DFT results

| Compound | Symmetry | System | Functional | Remark | Result |
|---|---|---|---|---|---|
| Ga3AlAs2Bi2 | P3m1 | - | DFT-LDA | - | calculated band gap 0.00 eV |
| PtAlSi | F-43m | - | HSE06 hybrid DFT | - | heat of formation -0.85 eV atom⁻¹ |
| HfNi2Si2 | I4/mmm | pressure: 10 GPa | DFT (PBEsol) | - | calculated band gap 0.00 eV |
| IrPtNi2Ge2 | P4mm | - | rSCAN | - | density of states N(E) averaged over approximately EF ± 0.2 eV 0.456 states/eV per atom |
| Al2Te3 | I41md | - | DFT (PBEsol) | - | min. optical phonon freq. at Γ (imag. as negative) 29.93 cm^-1; orientation-averaged phonon thermal conductivity at 300 K 0.858 W/mK; lattice thermal conductivity κ⊥ (normal to c) at 300 K 0.904 W/mK; c-axis lattice thermal conductivity at 300 K 0.765 W/mK; mean κ_lat of the monoisotopic crystal at T = 300 K 0.868 W/mK |
| RbK2NaCl4 | P2/m | - | HSE06 hybrid DFT | without LO-TO splitting | highest phonon wavenumber at q = 0 (without LO–TO splitting) 168 cm^-1 |
| CsNaMoCl6 | P312 | +1.2% biaxial strain in the (0001) plane | PBEsol+DMFT | - | largest screened d-shell local moment in the paramagnetic phase 1.876 Bohr magnetons; highest instantaneous on-site magnetic moment of the d electrons 2.263 Bohr magnetons |
| ZnZrO3 | R3c | - | DFT (PBEsol) | - | min. optical phonon freq. at Γ (imag. as negative) 88.24 cm^-1; mean clamped-ion dielectric constant 5.059; directionally averaged long-wavelength refractive index 2.249; refractive index difference ne − no -0.037 |
| In2Ga3AsP4 | R3m | - | DFT (PBEsol) | - | polycrystalline shear modulus in the Voigt-Reuss-Hill approximation 39.95 GPa; polycrystalline Young's modulus (Hill) 101.2 GPa; second-order elastic constant C11 129.3 GPa; second-order elastic constant C12 43.46 GPa; second-order elastic constant C13 38.55 GPa |
| SnSi7 | Pmm2 | in the GeSi7 lattice | HSE06 hybrid DFT | - | calculated minimum direct band gap 0.820 eV |
| FrLi3S2 | P-3m1 | under biaxial strain of -1% in the (10-10) plane | DFT (PBEsol) | - | average volume per atom 31.8 Å³ per atom |
| Ti2InC MAX phase | - | - | DFT (PBEsol) | - | average volume per atom 14.7 Å³ per atom |